DFT results

Crystal & Symmetry & Case & Theory & Remark & Result & experiment \\
\hline
Cs2O & R-3m & - & r²SCAN & - & calculated band gap 0.79 eV & band gap = 2.0 eV \\
Hf$_{2}$Zr$_{3}$N$_{5}$ & C2/m, No. 12 & neutral H in an interstitial position, 30-atom supercell, elemental reference states & r2SCAN+SOC & doubtful: it includes the strain energy of another functional's geometry & formation energy 1.29 eV & - \\
CuZn & R-3m, No. 166 & (10-10) surface, 5.3 Å thick film & GGA-PBEsol & - & work function 4.36 eV & - \\
TaWO3 & Cm & - & DFT-LDA & - & volume 10.7 Å³ per atom & - \\